Calculated properties

We ran rMS-RPBEl on PdCa6Sb2 [P-62m] and found that its density of states N(E) averaged over approximately E_F ± 0.4 eV is 0.571 states/eV per atom.

When CuAg7 [Fm-3m] is calculated with TM, the density of states N(E) averaged over approximately E_F ± 0.4 eV is 0.280 states/eV per atom.

When PtLaGeSi [P21/m] is calculated with HSE06, the density of states N(E) averaged over approximately E_F ± 0.4 eV is 0.297 states/eV per atom.

When an ultrathin sheet of SnWS2Se2 is calculated with LDA, the density of states N(E) averaged over approximately E_F ± 0.4 eV is 0.388 states/eV per atom.

We ran PBEsol on lanthanum incorporated on the tungsten sublattice in Rh3W [P63/mmc] (1 out of 6) and found that its density of states N(E) averaged over approximately E_F ± 0.4 eV is 0.714 states/eV per atom.

When P substituting for C in Zr4SiC2 [Cmcm] (1 in 8) is calculated with r2SCAN, the density of states N(E) averaged over approximately E_F ± 0.4 eV is 0.442 states/eV per atom.

When gallium incorporated on the silicon sublattice in Zn3CuSc3Si2 [P31m] (1 out of 6) is calculated with HSE06, the density of states N(E) averaged over approximately E_F ± 0.4 eV is 0.244 states/eV per atom.

We ran PBEsol+D3 on lead incorporated on the bismuth sublattice in Bi2Na [Fd-3m] (1 out of 16) (remark: doubtful) and found that its density of states N(E) averaged over approximately E_F ± 0.4 eV is 0.305 states/eV per atom.